At the r2SCAN+rVV10 level, RhTeCl (space group P2_1/m) shows a formation energy of -0.70 eV/atom.